Calculated properties

bare Mo(110) versus amorphous Si3N4 with surface densities of 4.3 nm⁻² NH2 and 4.3 nm⁻² NH, initial uptake of Mo(CO)6 after the inhibitor aniline (100 Pa; a layer with a one-molecule gap in each cell wherever it stays), P_prec = 10 Pa
functional: transition-state theory on rev-vdW-DF2//r2SCAN+rVV10 (no better than guessing on published processes)
remark: this method missed its lab check on sticking probabilities; first steps on ideal surfaces, not a film's selectivity; one patch of a glass that a learned potential made; the slab has a lower form; this approach missed its lab check on selectivity; uptake on Mo(110) may be too high
log10 of the uptake rate on Mo(110) over that on Si3N4 (150 °C): 13.2
log10 of the uptake rate on Mo(110) over that on Si3N4 (250 °C): 11.5
log10 of the uptake rate on Mo(110) over that on Si3N4 (350 °C): 10.3